DFT-HSE06 run on BeCu2Se4Si (I-42m, tetragonal), Si antisite on the Be site (Si_{Be}) (remark: further charges may be stable) finished: charge-state transition level (2+/0) referenced to the VBM = 0.60 eV, charge-state transition level (2+/0) under the CBM = 1.10 eV, charge-state transition level (0/-) referenced to the VBM = 1.56 eV, charge-state transition level (0/-) under the CBM = 0.14 eV
r2SCAN+rVV10 run on (011)-oriented C5H6N3NaO7 surface (P21/m, monoclinic), outermost layer a half layer of H, subsurface O, a half layer of H and Na, from the bulk band edges finished: conduction band minimum below the vacuum level = 3.83 eV
DFT-r2SCAN run on NiAs-type CoS (P63/mmc), (11-20) surface, ending in CoS over CoS finished: surface energy σ = 0.81 J/m²
DFT-r2SCAN run on (10-11)-oriented BCr5Si3 surface (P63/mcm, hexagonal), outermost layer Cr2B, subsurface CrSi and, on the other side, outermost layer CrSi, subsurface CrSi and CrSi finished: surface energy averaged over both terminations = 2.33 J/m², tensile surface stress averaged over both faces and all in-plane directions = 1.5 N/m
r2SCAN with HSE06 band edges run on GeO4Sn (Cmmm, orthorhombic), Al-on-Ge substitution (Al_{Ge}) (remark: further charges may be stable) finished: zero-phonon line (ZPL) for electron capture at q = 0 = 2.06 eV, Franck–Condon shift for electron capture at charge 0 = 1.15 eV, ⟨ħω⟩ (e⁻ capture, initial q = 0) = 57 meV, lower-bound estimate of the Huang–Rhys parameter S for electron trapping in charge state 0 = 20.1, classical ΔE_b for nonradiative electron capture at charge 0 = 0.18 eV, E_em (radiative e⁻ capture, initial charge 0) = 0.91 eV
DFT-r2SCAN run on (31-42)-oriented B3InO9Sr3 surface (R-3, rhombohedral), outermost layer SrO (out of Sr3B3O5), subsurface O, O, Sr2B3O4 (out of Sr3B3O5) and 2 O, from the bulk band edges finished: conduction band minimum below the vacuum level = 1.44 eV
DFT-r2SCAN run on (101)-oriented Ni2Pd5 surface (I4/mmm, tetragonal), outermost layer Pd, subsurface Ni finished: surface energy σ = 1.82 J/m²
r2SCAN with HSE06 band edges run on wollastonite (calcium metasilicate) (P-1, triclinic), C-on-O substitution (C_{O}), site 2i at 0.27 0.32 0.28, in the growth that favours it most finished: defect formation energy of the +1 charge state for E_F at the valence band edge = 1.10 eV, defect formation energy of the 0 charge state for E_F at the valence band edge = 3.85 eV, defect formation energy of the -1 charge state for E_F at the valence band edge = 7.65 eV, defect formation energy of the -2 charge state for E_F at the valence band edge = 12.86 eV